amorphous ternary oxide containing gallium and zinc in a mole ratio of 1 to 2, Zn atom (with a share of the trapped electrons; neighbours O at 1.98, 2.01 and 2.09 Å; nearest metal Ga at 2.46 Å; 1.54 Å from the defect) at an O vacancy (charge 0; the missing O was bonded to 1 Ga and 2 Zn; nearest metals Ga at 1.5 Å, Zn at 1.5 Å, Zn at 1.9 Å, Ga at 3.0 Å and Zn at 3.3 Å) / HSE06 ΔSCF on r2SCAN geometries (remark: not checked against measurements; a learned potential made the glass) / Zn 2p core-level binding energy shift relative to the Zn average in the defect-free film: -0.15 eV
InGaZnO₄ (amorphous, quench rate = 3 K/ps), Zn atom (neighbours O at 1.92, 1.99, 2.04 and 2.16 Å; nearest metal In at 2.80 Å), quenched sample no. 6, free of defects / LAK ΔSCF on r2SCAN geometries (remark: not checked against measurements; a learned potential made the glass) / Zn 2p core-level binding energy shift relative to the Zn average in the defect-free film: 0.24 eV